{"compound": "(112̄0) trigonal SrMg₂Bi₂ surface", "space_group": "P3̄m1, #164", "system": "7.2 Å film", "method": "PET-MAD-S 1.6+D3(BJ) (machine-learned potential)", "surface energy [J/m²]": 0.75}